Simulation summary

| Formula | Space group | Case | Theory | Remark | Structural relaxation energy of the q = 0 state from the atomic positions of the q = -1 state [eV] | Huang–Rhys factor on the q = 0 potential energy surface, starting from the q = -1 structure | Effective harmonic phonon energy of the q = 0 potential energy curve in the 0/-1 configuration coordinate diagram [meV] | Effective harmonic phonon energy of the q = -1 potential energy curve in the 0/-1 configuration coordinate diagram [meV] |
|---|---|---|---|---|---|---|---|---|
| monoclinic HfO2 | P2_1/c, no. 14 | complex formed by interstitial hydrogen and a fluorine atom occupying an oxygen lattice site (H_{i}–F_{O}), at the O site with 3 Hf neighbors (average distance 2.08 Å), spin moment 0 μB in the 0 charge state and 1 μB in the -1 charge state | hybrid DFT (HSE06) | one charge is never the lowest (negative U); such values missed their lab check | 1.02 | 26 | 33 | 29 |